GeZn3 [Pm-3m] by vdW-DF3-opt2 (remark: doubtful) → Fermi-surface average of vF 12.55 10⁵ m/s
AgCuInZn [F-43m] by r2SCAN meta-GGA (remark: doubtful) → Fermi-surface average of vF 15.69 10⁵ m/s